Computed values

RPBE ΔSCF on r2SCAN+rVV10 geometries predicts that a surface W atom (bonded to 10 W, and to Cl of the adsorbate; level with the adsorbate-free surface's top heavy atom; one of 7 alike) beside the adsorbed product of the step MoOCl4 → MoOCl3* + Cl* on bare W(110) (coverage 0.88 per nm²) (remark: its lab check passed, but had no case like this; not fully relaxed in its magnetic state; the product may have lower forms) has a core-level W 4f7/2 binding energy (from the Fermi level, calibrated to one measured line) of 31.22 eV and a core-level W 4f7/2 binding-energy shift (relative to the substrate's own line) of -0.17 eV.
PBEsol ΔSCF on r2SCAN geometries gives a W atom (bonded to 2 O at 2.10 to 2.33 Å and 8 W at 2.70 to 3.29 Å; in the electrode's outer plane) in a stack of amorphous HfO2 between W(110) electrodes (remark: atoms' shifts narrowly missed their lab check; one small model of the interface; the stack has a lower, rebuilt form) a core-level W 4f7/2 binding energy (from the Fermi level, calibrated to one measured line) of 31.53 eV, a core-level W 4f binding-energy shift (relative to the mean line inside the electrode) of 0.40 eV, an initial-state part of the W 4f shift (relative to the mean line inside the electrode) of 0.58 eV and a final-state (screening) part of the W 4f shift (relative to the mean line inside the electrode) of -0.18 eV.
r2SCAN ΔSCF predicts that a W atom (bonded to 13 W at 2.68 to 3.38 Å; 1.6 Å into the electrode from the electrode's outer plane that the polarization points away from) in a stack of orthorhombic-phase Hf₀.₅Zr₀.₅O₂ layer contacted on both sides by W(001), with oxygen added at 6.0 atoms nm⁻² (remark: atoms' shifts narrowly missed their lab check; one small model of the interface; the stack has a lower, rebuilt form) has a core-level W 4f7/2 binding energy (from the Fermi level, calibrated to one measured line) of 30.87 eV and a core-level W 4f binding-energy shift (relative to the mean line inside the electrode) of -0.11 eV.